First-principles data

compound	system	theory	remark	result
a vacancy of S in free-standing monolayer 1T-ZrS2	-	dielectric-dependent range-separated hybrid r²SCAN	-	most stable charge with Fermi level in mid gap 2 e; highest stable charge 2 e; lowest stable charge 0.00 e
α-quartz O2Si	gallium-nitrogen pair (Ga_Si–N_O), charge +1, spin 1/2, about C1 symmetry, nucleus: Ga with 3 O at 1.74 to 2.06 Å and 1 N at 1.95 Å, part of the defect, 1.95 Å from the atom with the most spin	HSE06	the isotropic part lacks core polarization	isotropic ⁶⁹Ga hyperfine coupling a -98.4 MHz; axial ⁶⁹Ga hyperfine coupling b (A∥ = a + 2b) -2.75 MHz
clean Si0.25Ge0.75(001)-2×1	band of the antisymmetric Si-H stretch of SiH3 bonded to Si (one mode per cell) at the reacting site after the step SiH4(g) → SiH3* + H* (at the two atoms of one dimer (bare Si and bare Si)), 2.5 nm² cell	rev-vdW-DF2	not checked against measurements; the product may have lower forms	infrared intensity (per cell, field normal to the surface) 0.6 km/mol
nitrogen vacancy near the Si2N2O/Si(001) interface	0.4 Å into the Si from interface 2, at a site bonded to 3 Si	HSE06	one site in one model; the carrier is trapped on other atoms nearby	net spin moment (charge state +2) 1 μB; shortest distance across the vacancy, Si-Si (charge state +2) 2.42 Å; largest Hirshfeld spin of one atom, on Si (charge state +2) 0.47 μB
AlH(CH3)2F* ⟶ AlH(CH3)2* + F* at the Al-terminated (110) facet of γ-phase TiAl	-	r²SCAN+rVV10//rev-vdW-DF2	the same calculation in rev-vdW-DF2 missed its lab check; the slab's lower magnetic state isn't used	activation barrier from the adsorbed reactant 0.47 eV
amorphous Si3N4 with surface densities of 4.3 NH2 and 4.3 NH per nm²	reaction N-H* + HfCp(NMe2)3 → N-Hf(C5H5)(NMe2)2* + HNMe2 (HfCp(NMe2)3 = (cyclopentadienyl)tris(dimethylamido)hafnium) at a full inhibitor layer of 2,2,6,6-tetramethyl-3,5-heptanedione (enol) (bound by Hthd + NH2* → C11H19O2* + NH3; 1.7 per nm²), 1.16 nm² cell, gas at 10 Pa	transition-state theory on optB88-vdW//r²SCAN+rVV10	not checked against measurements; from a constrained structure, not a true saddle; its edge-sharing tetrahedra may be unusually reactive; one patch of a glass that a learned potential made; the final products' energy is unknown; the slab has a lower form; with estimated vibrations	log10 of the net rate per site in s⁻¹, ignoring competing reactions (150 °C) -81.8; log10 of the net rate per site in s⁻¹, ignoring competing reactions (250 °C) -67.0; log10 of the net rate per site in s⁻¹, ignoring competing reactions (350 °C) -56.9
silicon (100) surface in the 2×1 reconstruction with one chlorine atom bonded to each dimer atom	C atom (in C4H8O; bonded to 2 H and 2 C; one of 2 alike) of reacted butanal (inserted into a surface Si-Si bond), coverage 0.85 per nm²	r²SCAN on r²SCAN+rVV10 geometries	other products may be lower	Bader charge of C (ground state) 0.03 e; Bader charge of C (with the core hole, counting its charge) -1.09 e; adsorbate's gain of Bader electrons with the core hole (which overstates the charge transfer) 0.16; range of the initial-state C 1s shifts over the like atoms (highest less lowest) 0.31 eV
the gas-phase ion-pair formation e⁻ + TiCp(NH2) → TiCp⁺ + NH2⁻ + e⁻	-	r²SCAN-D4//ωB97X-D3(BJ)	not checked against measurements	thermochemical threshold energy at 0 K 9.16 eV
YCl2 + H channel of gas-phase YHCl2 dissociation	-	ωB97M-V//ωB97X-D3(BJ)	not checked against measurements	bond dissociation energy at 0 K 3.08 eV
SiBr adsorbed on Si/Ti-terminated C54-TiSi2(131) (axes a < b < c)	-	rev-vdW-DF2	some starts fell apart, so it may be short-lived	shortest bond from adsorbate Si to surface Si 2.41 Å; shortest bond from adsorbate Si to surface Ti 2.56 Å; shortest bond from adsorbate Br to surface Ti 2.51 Å; Si-Br bond length within the adsorbate 2.51 Å
the aqueous equilibrium [Ga(NH2OH)(H2O)5]³⁺ ⇌ [Ga(NH2OH)(OH)(H2O)4]²⁺ + H⁺	ligand, in any protonation state: hydroxylamine	PBE0-D3(BJ)/SMD//B3LYP-D4 with no outer waters and a literature proton hydration energy	the same calculation in ωB97M-V/SMD missed its lab check; the method's mean absolute error on like measurements is 4.1 log units	pKa at 25 °C -2.2
CN adsorbed on Al-terminated θ-CuAl2(001)	1.46 nm² cell	r²SCAN+rVV10//rev-vdW-DF2	not checked against measurements; the surface itself rearranges; at best metastable in rev-vdW-DF2; may be far too high, as forms that rebuild the surface were set aside	mean formation energy per adsorbate (10.9 per nm², against CH4(g), NH3(g) and H2(g)) 2.86 eV; mean formation energy per adsorbate (12.3 per nm², against CH4(g), NH3(g) and H2(g)) 2.96 eV